Simulation summary

Cs2N3I in P4/mbm
functional: r2SCAN
remark: doubtful
hole mass (harmonic mean over directions): 4.438 m_e

NdPt2Zn3 in P6/mmm
functional: r2SCAN
net magnetic moment: 0.57 μB per atom

Pb<sub>4</sub>SrTe<sub>5</sub> in R-3m, #166, ε<sub>biax</sub> = +0.8% in the (0001) plane
functional: r2SCAN
strain normal to the (0001) plane: -0.798 %

C<sub>2</sub>H<sub>4</sub>N<sub>2</sub>S<sub>2</sub> in P2<sub>1</sub>/c, #14, at 2 GPa
functional: r2SCAN+D3(BJ)
lowest optical phonon at the zone centre (negative if imaginary): 78.49 cm⁻¹

La<sub>4</sub>CuO<sub>7</sub> in C2/m, #12, +0.8% strain applied along the [100] axis
functional: PBEsol+DMFT
largest lasting moment of a d shell in the paramagnet: 0.102 μB
largest instantaneous moment of a d shell: 0.744 μB
mass enhancement of the quasiparticles: 1.418

Sc<sub>2</sub>CuO<sub>4</sub> in I4/mmm, #139
functional: MACE-MPA-0 (machine-learned potential)
lowest optical phonon at the zone centre (negative if imaginary): -134.5 cm⁻¹

Ir<sub>2</sub>NiSn in P4/mmm, #123
functional: MACE-MPA-0 (machine-learned potential)
formation energy: -0.05 eV per atom

Zr<sub>4</sub>GeC<sub>2</sub>Se in P-6m2, #187
functional: PBEsol
volume: 16.1 Å³ per atom

C<sub>4</sub>H<sub>15</sub>B<sub>11</sub>Br<sub>6</sub>Pb in P-1, #2
functional: PBEsol+D3(BJ)
remark: doubtful: it includes the strain energy of another functional's geometry
formation energy: -0.27 eV per atom

Bi4Se3Te3 in R3m
functional: rev-vdW-DF2
volume: 31.7 Å³ per atom

TiHfN<sub>2</sub> in R-3m, #166, at 4 GPa
functional: optB88-vdW
density of states within about 0.2 eV of the Fermi level: 0.401 states/eV per atom
mean Fermi velocity: 6.244 10⁵ m/s

Mn<sub>4</sub>Rh<sub>4</sub>Ir<sub>3</sub>PtSi<sub>4</sub> in P-43m, #215
functional: PBEsol+DMFT
largest lasting moment of a d shell in the paramagnet: 3.755 μB
largest instantaneous moment of a d shell: 3.878 μB